{"formula": "amorphous In-Zn oxide (In:Zn = 2:1)", "case": "O atom (bonded to 3 In and 1 Zn; 3.08 Å from the defect) at an O vacancy holding one H (charge -1; as H on metal; the missing O was bonded to 3 In; nearest metals In at 1.8 Å, In at 2.1 Å, In at 2.7 Å, In at 3.5 Å and In at 3.6 Å)", "xc": "DFT (r2SCAN)", "remark": "not checked against measurements; a learned potential made the glass; it may ionize in a larger cell; metals trap two of the electrons, and in HSE06 such forms are almost never as stable as charge +1; without the cell's charged background, about 0.2 eV higher per unit of positive charge; with the core hole its sign may differ", "initial-state O 1s binding-energy shift (relative to its element's mean in the defect-free film) [eV]": 0.18, "initial-state O 1s binding-energy shift (relative to the same atom without the defect) [eV]": -0.22}